First-principles data

When AlScIrPt (space group F-43m) is calculated with GGA-PBEsol, the E_form is -1.0 eV per atom.
When LaGaSe2 (space group P2_1) (at 2 GPa) is calculated with GGA-PBEsol, the longest Ga bond length in the first coordination shell is 3.181 Å and the volume change is -3.030 %.
When Mg2Pb2SeTe3 (space group P-4m2) is calculated with HLE16, the orientationally averaged effective hole mass (harmonic average) is 1.527 m_e.
When Na2Fe2OS2 (space group I4/mmm) is calculated with CHGNet 0.3.0 (machine-learned potential), the second-order elastic constant C44 is 6.11 GPa, the isotropic Poisson ratio (VRH) is 0.408, the v_L (polycrystal) is 4.343 km s⁻¹, the v_t (polycrystal) is 1.714 km s⁻¹ and the Debye temperature from elastic constants is 226.0 K.
When Nb2Ru (space group P-3m1) (at 6 GPa) is calculated with HSE, the minimum optical phonon frequency ω_min at the Γ point (imaginary modes negative) is 189.8 cm^-1.
When Sc4GeO8 (space group C2/m) is calculated with GGA-PBEsol, the bulk modulus is 132 GPa.
We ran PET-OMat-S (machine-learned potential) on LaInS3 (space group Pnma) and found that its VRH shear modulus G is 22.90 GPa, its modulus of elasticity (Hill average) is 61.15 GPa, its maximum zone-centre vibrational frequency of the computational cell is 304.3 cm^-1, its isotropic Poisson ratio (VRH) is 0.335, its v_L (polycrystal) is 4.362 km s⁻¹ and its v_t (polycrystal) is 2.171 km s⁻¹.
We ran GGA-PBEsol on Al2SSe2 (space group Cc) and found that its volume is 24 Å^3/atom.
When Hf2Sn3S4Se6 (space group P3m1) is calculated with r2SCAN+D3(BJ), the conduction-band effective mass is 0.55 m_e.
We ran PET-OMAD-S (machine-learned potential) on Ti2Pt2GePb (space group R3m) and found that its second-order elastic constant C44 is 53.03 GPa, its isotropic Poisson ratio (VRH) is 0.332, its v_L (polycrystal) is 4.394 km s⁻¹, its v_t (polycrystal) is 2.206 km s⁻¹ and its Debye temperature from elastic constants is 276.8 K.
When Zn3InAlS6 (space group R3) is calculated with r2SCAN+D4, the orientationally averaged effective hole mass (harmonic average) is 0.721 m_e.
We ran GGA-PBEsol on ScNiCu (space group Cmcm) and found that its E_form is -0.4 eV per atom.